DFT results

We ran GGA-PBE on TaWMoN3 (R3) ((0001) biaxial strain, ε∥ = +1.5%, ε⊥ = 0) and found that its mean distance to the nearest neighbour is 2.216 Å, its shortest distance from N to its first shell of neighbours is 2.211 Å and its longest distance from N to its first shell of neighbours is 2.236 Å.
When Ge3Si5 (P3m1) ([1-100]–[0001] shear strain: +1.12%) is calculated with GGA-PBEsol, the mean distance to the nearest neighbour is 2.383 Å, the shortest distance from Si to its first shell of neighbours is 2.368 Å and the longest distance from Si to its first shell of neighbours is 2.421 Å.